First-principles data

at 0 K, r2SCAN+rVV10 run on hexagonal Ba2CaBr6 (barium calcium bromide) (P-62m) finished: maximum clamped Pockels coefficient r^S = 0.37 pm/V, clamped (n³r)_max = 2.7 pm/V, maximum clamped EO figure of merit n³r/εr (εr in the field direction) = 0.24 pm/V